DFT results

Formula & System & Functional & Remark & log10 of the desorption rate constant in s⁻¹ at 200 °C & log10 of the desorption rate constant in s⁻¹ at 300 °C & log10 of the desorption rate constant in s⁻¹ at 400 °C \\
\hline
monatomic iodine adsorbed on the (110) facet of gamma-phase TiAl terminated by aluminum atoms & - & detailed balance with unit sticking on rev-vdW-DF2 & this method missed its lab check on binding energies & -13.3 & -8.6 & -5.3 \\
adsorbed Al(CH₃CH(CH₃)O)Cl₂ on the Al-terminated (110) facet of Al₃Ti & - & detailed balance with unit sticking on optB88-vdW//rev-vdW-DF2 & the same calculation in rev-vdW-DF2 missed its lab check on binding energies & -10.0 & -5.1 & -1.7 \\
AlH₂F* on Al/Co-terminated CoAl(110) & - & detailed balance with unit sticking on rev-vdW-DF2 & this method missed its lab check on binding energies & -20.0 & -13.8 & -9.4 \\
SiI₃N(CH₃)₂ on the Si-terminated (021) facet of TiSi₂ in the C49 structure (axis convention a < c < b) & - & detailed balance with unit sticking on optB88-vdW//rev-vdW-DF2 & the same calculation in rev-vdW-DF2 missed its lab check on binding energies; some starts fell apart, so it may be short-lived & 8.9 & 10.5 & 11.6 \\
MoOCl₄(ads) on Si-terminated MoSi₂(112), tetragonal phase & - & detailed balance with unit sticking on rev-vdW-DF2 & this method missed its lab check on binding energies; the surface itself rearranges & -13.0 & -7.8 & -4.2 \\
CH₃F(ads) on Ru(0001) & - & detailed balance with unit sticking on r2SCAN+rVV10//rev-vdW-DF2 & the same calculation in rev-vdW-DF2 missed its lab check on binding energies & 10.6 & 11.2 & 11.5 \\
CH3CHO adsorbed on Co(0001) & - & detailed balance with unit sticking on rev-vdW-DF2 & this method missed its lab check on binding energies & 8.0 & 9.7 & 10.8 \\
CO(ads) on Ir(111) & - & detailed balance with unit sticking on rev-vdW-DF2 & this method missed its lab check on binding energies & -6.5 & -2.7 & 0.0 \\
surface-bound cyclohexa-1,3-diene on the (111) facet of Mo & chd: 1,3-cyclohexadiene & detailed balance with unit sticking on optB88-vdW//rev-vdW-DF2 & the same calculation in rev-vdW-DF2 missed its lab check on binding energies & -7.5 & -3.0 & 0.1 \\
SiCl3OC(CH3)(CHC(CH3)(O)) adsorbed on Co/Si-terminated CoSi2(110) & - & detailed balance with unit sticking on r2SCAN+rVV10//rev-vdW-DF2 & the same calculation in rev-vdW-DF2 missed its lab check on binding energies; a lower, chelated state may have been missed & -3.2 & 0.8 & 3.6 \\
SiCl₂F₂ on the silicon-terminated PtSi(011) surface, Miller index referred to axes b < a < c & - & detailed balance with unit sticking on optB88-vdW//rev-vdW-DF2 & the same calculation in rev-vdW-DF2 missed its lab check on binding energies & 12.0 & 12.6 & 13.0 \\
SiH₃OC(CH₃)(CHC(CH₃)(O))* on Cu(111) & - & detailed balance with unit sticking on r2SCAN+rVV10//rev-vdW-DF2 & the same calculation in rev-vdW-DF2 missed its lab check on binding energies; a lower, chelated state may have been missed; some starts fell apart, so it may be short-lived & 3.9 & 6.2 & 7.8 \\